Simulation summary

We ran r2SCAN meta-GGA on a self-trapped electron in Zn2Sn2AsP3 (C2) (remark: no self-trapped carrier was found) and found that its self-trapping energy is 0.00 eV. When a small electron polaron in orthorhombic yttrium fluoride (Pnma, #62) is calculated with r2SCAN meta-GGA, the self-trapping energy is 1.32 eV, the depth of the level below the bottom of the conduction band is 2.81 eV, the distortion energy E_dist is 1.49 eV and the hopping barrier is 0.26 eV.